Simulation summary

compound; space group; system; method; remark; result
anion dissociation (TiCl₄⁻ → TiCl₃⁻ + Cl, gas phase); -; -; ωB97M-V//ωB97X-D3(BJ); "not checked against measurements; unsure, as CCSD(T) disagrees"; dissociation energy at 0 K 4.54 eV
wurtzite GaN with Ca on 16.7% of the cation sites and Ti on 16.7% of the cation sites; -; (0001) film at +2% biaxial strain, one quasi-random Ga32Ca8Ti8N48 cell; DFT (LDA); not checked against measurements; electromechanical coupling kt² 9.1 %
a-In-Ga-O (cation ratio In:Ga = 1:2); -; "O atom (bonded to 1 In and 3 Ga; 2.64 Å from the defect) at an O vacancy holding one H (charge -1; as H on metal; the missing O was bonded to 1 In and 3 Ga; nearest metals In at 2.0 Å, Ga at 2.1 Å, Ga at 2.2 Å, Ga at 2.4 Å and Ga at 3.2 Å)"; HSE06 on r2SCAN geometries; "such values missed their lab check; a learned potential made the glass; metals trap two of the electrons, and in HSE06 such forms are almost never as stable as charge +1"; quadrupole coupling C_Q of ¹⁷O 4.15 MHz
amorphous In-Ga-Zn oxide (In:Ga:Zn = 10:1:1); -; "O atom (bonded to 2 In and 1 Zn; 3.36 Å from the defect) at an O vacancy holding one H (charge -1; as H on metal; the missing O was bonded to 3 In; nearest metals In at 2.1 Å, In at 2.1 Å, In at 3.1 Å, In at 3.6 Å and Ga at 3.7 Å)"; HSE06 on r2SCAN geometries; "such values missed their lab check; a learned potential made the glass; it may ionize in a larger cell; metals trap two of the electrons, and in HSE06 such forms are almost never as stable as charge +1; includes a lasting rearrangement of the glass"; quadrupole coupling C_Q of ¹⁷O 4.97 MHz
ZrSiO4; I41/amd; Zn on Zr's site; r2SCAN with HSE06 band edges + a polaron self-interaction correction; "a charge may not be stable; the host's gap may be too narrow; the carriers probably lie mostly on the host's atoms"; "transition level above valence band (-1/-2) 1.49 eV; transition level below conduction band (-1/-2) 4.96 eV"
interstitial F in non-crystalline In-Ga oxide of metal ratio In:Ga = 3:1; -; site occupied as fluoride at defect charge -1, F shared by two In cations 2.07 and 2.08 Å away, electron chemical potential at the CBM, ½F₂ reference state; DFT-r2SCAN; "a learned potential made the glass; not checked against measurements; one site in one model"; formation energy (charge -1) -2.67 eV
cubic BAs; F4̄3m; Se substituting for As at the (111) coherent twin boundary, rotational twin, charge state +1; HSE06 on r2SCAN geometries (VASP); "not checked against measurements; uncertain by about 0.005 eV from the potential step across the fault"; "segregation energy (on the site nearest the fault plane, negative if bound, from the side of the polar fault on which the guest's energy is lower) 0.022 eV; segregation energy (on the lowest site near the fault, negative if bound, from the side of the polar fault on which the guest's energy is lower) -0.003 eV"
first intermediate on the reaction path for Si–Ge cleavage by OH⁻(aq) in SiGe modeled as the Si(GeH₃)₂F-GeH₃ cluster; -; "3 further explicit waters, etchant at 1 mol/L, associative path; at this point: adduct"; B3LYP-D4/C-PCM; -; "Si-Ge distance (bond to the leaving group) 2.405 Å; Si-O distance (new bond) 1.714 Å; angle between the new bond and the bond to the leaving group 122 degrees"
the reaction CH3C(N)NC(CH2)CH2* → CH2C(CH2)NC(CH2)N* + H* on Ni-terminated δ-Ni2Si(100) (axes b < a < c); -; -; harmonic transition-state theory on RPBE//rev-vdW-DF2; -; "log10 of the forward rate constant in s⁻¹ (200 °C) -2.1; log10 of the forward rate constant in s⁻¹ (300 °C) 0.4; log10 of the forward rate constant in s⁻¹ (400 °C) 2.1; log10 of the backward rate constant in s⁻¹ (300 °C, per site at unit coverages) 9.8"
Cu2O(100) with 5.6 bridging OH per nm² (a model of copper's native oxide); -; reaction O-H* + RuCpEt(CO)2 → O-RuEt(CO)2* + CpH (RuCpEt(CO)2 = dicarbonyl(cyclopentadienyl)(ethyl)ruthenium), 1.43 nm² cell; r2SCAN+rVV10; -; "H-C distance at the transition state (a bond that the reaction forms) 1.28 Å; Ru-O distance at the transition state (a bond that the reaction forms) 2.13 Å; O-H distance at the transition state (a bond that the reaction breaks) 1.35 Å; Ru-C distance at the transition state (a bond that the reaction breaks, shortest of 5) 2.42 Å; Ru-C distance at the transition state (a bond that the reaction breaks, longest of 5) 3.06 Å; lower bound on the transition state's imaginary frequency 868 cm-1"
Si-O bond-breaking reaction of the SiON model cluster Si(OSiH₃)₂(NH₂)-OSiH₃ by acid hydrolysis with H₃O⁺ as the aqueous etchant; -; associative pathway, 3 additional explicit waters, etchant concentration 1 mol/L; LC-ωPBE-D3(BJ)/SMD//B3LYP-D4; "this method missed its lab check; in ωB97M-V/SMD it lies below a neighboring minimum, so is no barrier from that side"; Gibbs energy of the third transition state relative to the separated reactants (H transfer, 25 °C) 13.8 kJ/mol
wurtzite CoO(0001) with 5.7 bridging OH per nm² (a model of cobalt's native oxide); -; "reaction [C2H3O2]* + HfCl4 → Cl* + [C2H3O2]HfCl3* at a full inhibitor layer of acetic acid (bound by AcOH + OH* → C2H3O2* + H2O; 5.7 per nm²), 1.40 nm² cell"; optB88-vdW//r2SCAN+rVV10; "not checked against measurements; in the adsorbed product the ligand only bridges to the surface; this method nearly closes the oxide's gap"; reaction energy (from the separated reactants to the adsorbed products) -1.47 eV